First-principles data

CuPt-ordered InGaAs$_{2}$, biaxially strained by +0.8% in the (0001) plane by PBE -> softest optical mode frequency at q = 0 (negative if unstable) 49.77 cm⁻¹